First-principles data

Task: estimate the BLYP result for the P(i)^{0} defect in AlGaNP in P3m1 (biaxial ε_∥ = +0.8% on (0001), 32 atoms/cell) (remark: doubtful: the moment doesn't fit the electron count, so bands are partly filled on this k-mesh).
Answer: net magnetic moment of the simulation cell (spin only) 0.863 μB and largest atomic spin magnetic moment 0.187 μB

Task: estimate the PET-OMat-S (machine-learned potential) result for the Va(K)^{0} defect in As2GeK2 in Ibam (30-atom supercell, referenced to the pure elements).
Answer: E_form 1.46 eV

Q: What does GGA-PBE give for the Mg(Ga) defect (site 2 of 3) in Al4As7Ga3 in Cm (1 out of 9) (remark: doubtful)?
A: The ΔE_sub is 0.46 eV.

Q: What does GGA-PBE give for a neutral C vacancy in Hf4CN3 in Pm-3m (32-atom cell, from the pure elements) (remark: doubtful)?
A: The E_form is 1.83 eV.

Q: What does GGA-PBEsol give for B2 AlSc in Pm-3m?
A: The bulk elastic modulus is 82 GPa.

Task: estimate the GGA-PBEsol result for the Va(Si)^{0} defect (4-fold site) in Pt2Si2Y in P4/nmm (30-atom supercell, referenced to the pure elements).
Answer: E_form 1.62 eV

Task: estimate the vdW-DF-cx result for a (010)-oriented AlAs3Ga2 surface in Imm2 (18.3 Å thick).
Answer: ionization potential 5.16 eV

Q: What does LDA give for the (100) surface of VCoAg in Imm2 (7.4 Å film) (remark: doubtful)?
A: The calculated bandgap energy is 0.00 eV.

Task: estimate the r²SCAN result for Sn substituting for Sb in LiSbS2 in C2/c (under +0.5% of biaxial strain in the (100) plane ({112} on the underlying tetragonal axes), 25% Sn).
Answer: calculated energy of the lowest unoccupied state relative to the highest occupied state 0.000 eV

Q: What does MACE-MPA-0 (machine-learned potential) give for a (100)-oriented As2Fe surface in Pnnm (7.9 Å thick)?
A: The surface energy per unit area is 1.82 J m⁻².

Task: estimate the r²SCAN result for As2LaO8Sc in I-4m2 (remark: doubtful).
Answer: harmonic mean of the directional hole effective masses 1.711 m₀

Task: estimate the r²SCAN result for the Mo(Nb) defect (site 1 of 5) in N6Nb5Ta in Cm (1 out of 15).
Answer: ΔE_sub 1.88 eV